DFT results

crystal & space group & case & theory & remark & result \\
\hline
N vacancy near the interface of SiO2 on Si3N4 (model 2) & - & at a depth of 2.2 Å in amorphous Si$_{3}$N$_{4}$ from interface 2, 3-fold coordinated by Si & HISS & one site in one model; a metastable level in HSE06; not converged with the cell's size; the same calculation in HSE06 missed its lab check & transition level above valence band of amorphous Si3N4 (+3/+2) 2.95 eV \\
a single Ni adatom at an A step (with a square microfacet) of Hf(0001) & - & - & transition-state theory on PBEsol & the same calculation in r2SCAN+rVV10 missed its lab check on barriers & rate per path of descending the step by a hop (25 °C) 1.1e-10 s⁻¹; rate per path of descending the step by a hop (100 °C) 3.7e-06 s⁻¹; rate per path of descending the step by a hop (250 °C) 0.52 s⁻¹; rate per path of descending the step by a hop (400 °C) 370 s⁻¹ \\
ZB gallium(III) arsenide & - & W substitutional on Ga (WGa), charge +1, spin 1, about Td symmetry, nucleus: Ga with 4 As at 2.45 to 2.46 Å, 8.01 Å from the atom with the most spin, mean of 12 alike & DD-PBE0 on HSE06 geometries & the isotropic part lacks core polarization & isotropic ⁶⁹Ga hyperfine coupling a 2.57 MHz; axial ⁶⁹Ga hyperfine coupling b (A∥ = a + 2b) 0.19 MHz \\
dissociation of adsorbed Al(CH$_{3}$)Cl into adsorbed AlCl and CH$_{3}$ on Al-terminated Al$_{3}$Ta(110) with 9.3 preadsorbed C atoms per nm² & - & supercell area of 1.4 nm² & RPBE//rev-vdW-DF2 & the layer has a lower arrangement that the search missed; the surface itself rearranges; the search may have missed a lower arrangement of the layer; may include a further rebuilding of the surface; the clean surface was searched harder than the layer; only an estimate, as no saddle converged & energy of the transition state less that on the clean surface, both relative to the gas -1.29 eV \\
amorphous In-Zn oxide (In:Zn = 1:1) & - & In atom (bonded to 6 O; 3.65 Å from the defect) at an O vacancy holding two H (charge 0; as two H on metals; the missing O was bonded to 2 In and 2 Zn; nearest metals Zn at 2.0 Å, In at 2.1 Å, Zn at 2.5 Å, In at 2.7 Å and In at 3.4 Å) & DFT (r2SCAN) & such values missed their lab check, which had only other elements; a learned potential made the glass; the structure isn't a minimum in HSE06 & quadrupole coupling C_Q of ¹¹⁵In 101 MHz; field-gradient asymmetry η 0.77 \\
GaF$_{3}$(01$\bar{1}$2) + 1 GaF$_{3}$ unit & - & ligand transfer F* + Hhfac → hfac* + HF, which hands hfac to the added Ga atom (originally bonded to 6 F), 2.01 nm² supercell & transition-state theory on HSE06-D3(BJ)//r2SCAN+rVV10 & r2SCAN+rVV10 missed its lab check on barriers; a bond has opened before the start, over an unknown barrier; a lower path may exist; a surface atom is also pulled from its site; the barrier may be largely the molecule's release from another site & log10 of the rate constant of crossing the barrier in s⁻¹ (from the adsorbed state, 150 °C) 7.2; log10 of the rate constant of crossing the barrier in s⁻¹ (from the adsorbed state, 250 °C) 8.5; log10 of the rate constant of crossing the barrier in s⁻¹ (from the adsorbed state, 350 °C) 9.4 \\
ZrSiO4 & I41/amd & F on O's site next to P on Si's site, charge +1, spin 1/2, about Cs symmetry, nucleus: O with 1 P at 1.54 Å and 2 Zr at 2.22 to 2.41 Å, 1.54 Å from the atom with the most spin, mean of 2 alike & r2SCAN on HSE06 geometries & this charge is never the stable one; in a test radical the isotropic part was over 25% off the all-electron value & isotropic ¹⁷O hyperfine coupling a -40.3 MHz; axial ¹⁷O hyperfine coupling b (A∥ = a + 2b) -15.8 MHz \\
V_O + Cl near the interface of a-HfO$_{2}$ on a-Al$_{2}$O$_{3}$ & - & a-Al$_{2}$O$_{3}$ side of interface 1, d = 0.1 Å & hybrid DFT (HSE06) & one site in one model; its depth differs with its charge; this method missed its lab check & isotropic O-17 hyperfine coupling of the atom with the most spin (charge state +2) -52.3 MHz \\